Simulation summary

r2SCAN gives tetragonal Zr3Rh2Cu (P4/mmm, tetragonal) a colour CIELAB (L*) of 78, a colour CIELAB (a*) of 5, a colour CIELAB (b*) of 25 and a colour CIELAB (C*) of 26.
r2SCAN predicts that tetragonal Ti2RuRh9 (P4/mmm, tetragonal) has a colour CIELAB (L*) of 87, a colour CIELAB (a*) of 1, a colour CIELAB (b*) of 0.00 and a colour CIELAB (C*) of 1.
r2SCAN+rVV10 gives Y4SbTe3 (I4/mmm) a colour CIELAB (L*) of 50, a colour CIELAB (a*) of -4, a colour CIELAB (b*) of -11 and a colour CIELAB (C*) of 12.
r2SCAN+rVV10 predicts that tetragonal BaIn3Bi (I4mm, tetragonal) has a colour CIELAB (L*) of 82, a colour CIELAB (a*) of 1, a colour CIELAB (b*) of 1 and a colour CIELAB (C*) of 2.
r2SCAN gives tetragonal ScMgZr (P4/nmm, tetragonal) a colour CIELAB (L*) of 81, a colour CIELAB (a*) of -2, a colour CIELAB (b*) of 3 and a colour CIELAB (C*) of 3.
r2SCAN predicts that tetragonal Y2RuPd (P4/mmm, tetragonal) has a colour CIELAB (L*) of 77, a colour CIELAB (a*) of -1, a colour CIELAB (b*) of 7 and a colour CIELAB (C*) of 7.
r2SCAN+rVV10 predicts that orthorhombic Sn2Se2S (Cmc21, orthorhombic) has a colour CIELAB (L*) of 71, a colour CIELAB (a*) of -2, a colour CIELAB (b*) of -7 and a colour CIELAB (C*) of 7.
r2SCAN predicts that tetragonal ZrRhIn5 (P4/mmm, tetragonal) has a colour CIELAB (L*) of 77, a colour CIELAB (a*) of 1, a colour CIELAB (b*) of 0.00 and a colour CIELAB (C*) of 1.
r2SCAN gives orthorhombic CaZnSn (Pnma, orthorhombic) a colour CIELAB (L*) of 80, a colour CIELAB (a*) of -2, a colour CIELAB (b*) of -1 and a colour CIELAB (C*) of 3.
r2SCAN gives monoclinic La8PtGa2 (C2/m, monoclinic) a colour CIELAB (L*) of 84, a colour CIELAB (a*) of -1, a colour CIELAB (b*) of 1 and a colour CIELAB (C*) of 1.
r2SCAN predicts that monoclinic Ca5Ga2Sn5 (C2/m, monoclinic) has a colour CIELAB (L*) of 80, a colour CIELAB (a*) of 1, a colour CIELAB (b*) of 1 and a colour CIELAB (C*) of 2.
r2SCAN+rVV10 gives La4IrPS2 (P2/m) a colour CIELAB (L*) of 63, a colour CIELAB (a*) of -4, a colour CIELAB (b*) of -5 and a colour CIELAB (C*) of 7.
r2SCAN gives tetragonal PrRu2P2 (I4/mmm, tetragonal) a colour CIELAB (L*) of 71, a colour CIELAB (a*) of 0.00, a colour CIELAB (b*) of 0.00 and a colour CIELAB (C*) of 1.
r2SCAN predicts that orthorhombic Sc2TiPt3 (Immm, orthorhombic) has a colour CIELAB (L*) of 78, a colour CIELAB (a*) of -5, a colour CIELAB (b*) of 7 and a colour CIELAB (C*) of 8.
r2SCAN gives tetragonal Sr2MgNi3Sn4 (P-4m2, tetragonal) a colour CIELAB (L*) of 73, a colour CIELAB (a*) of 3, a colour CIELAB (b*) of 11 and a colour CIELAB (C*) of 12.
r2SCAN gives monoclinic Au2GaBi2 (C2/m, monoclinic) a colour CIELAB (L*) of 88, a colour CIELAB (a*) of 0.00, a colour CIELAB (b*) of 0.00 and a colour CIELAB (C*) of 0.00.
r2SCAN predicts that rhombohedral Sc4CuAu2Ga (R-3m, rhombohedral) has a colour CIELAB (L*) of 69, a colour CIELAB (a*) of 0.00, a colour CIELAB (b*) of -2 and a colour CIELAB (C*) of 2.
r2SCAN+rVV10 predicts that Ho6FeBi2 (P-62m) has a colour CIELAB (L*) of 71, a colour CIELAB (a*) of 0.00, a colour CIELAB (b*) of 0.00 and a colour CIELAB (C*) of 0.00.
r2SCAN gives orthorhombic CuAu4Sn (Pmmm, orthorhombic) a colour CIELAB (L*) of 88, a colour CIELAB (a*) of 1, a colour CIELAB (b*) of 5 and a colour CIELAB (C*) of 5.
r2SCAN predicts that rhombohedral Pd3AuAl4 (R3, rhombohedral) has a colour CIELAB (L*) of 75, a colour CIELAB (a*) of 1, a colour CIELAB (b*) of -6 and a colour CIELAB (C*) of 6.
r2SCAN gives rhombohedral AgTi3Se6 (R-3, rhombohedral) a colour CIELAB (L*) of 61, a colour CIELAB (a*) of 8, a colour CIELAB (b*) of 0.00 and a colour CIELAB (C*) of 8.
r2SCAN gives monoclinic ScPd2Al2 (C2/m, monoclinic) a colour CIELAB (L*) of 76, a colour CIELAB (a*) of 0.00, a colour CIELAB (b*) of 6 and a colour CIELAB (C*) of 6.
r2SCAN gives RhPt2B (Pmmn) a colour CIELAB (L*) of 82, a colour CIELAB (a*) of 1, a colour CIELAB (b*) of 8 and a colour CIELAB (C*) of 8.
r2SCAN gives orthorhombic Y2Zn3Si (Pmc21, orthorhombic) a colour CIELAB (L*) of 78, a colour CIELAB (a*) of -1, a colour CIELAB (b*) of 9 and a colour CIELAB (C*) of 9.